Computed values

With DD-PBE0 on HSE06 geometries, we obtain for the complex formed by Hf-site Sc and Hf-site Ti (Sc<sub>Hf</sub>–Ti<sub>Hf</sub>) in monoclinic HfO<sub>2</sub> (P2<sub>1</sub>/c) (0 charge state, S = 1/2, symmetry close to C1) (remark: a lower, rearranged state exists) a combined contribution of all hafnium atoms to the net spin magnetisation of -0.03 electrons, a combined contribution of all oxygen atoms to the net spin magnetisation of 1.04 electrons, a combined contribution of all scandium atoms to the net spin magnetisation of -0.01 electrons and a combined contribution of all titanium atoms to the net spin magnetisation of 0.00 electrons.